{"formula": "Cu3Au-type Ni3In", "xc": "rVV10", "average volume per atom [A^3/atom]": 13.3}
{"formula": "Ga4B3As7", "sg": "R3", "xc": "GGA-PBEsol", "average volume per atom [A^3/atom]": 18.3}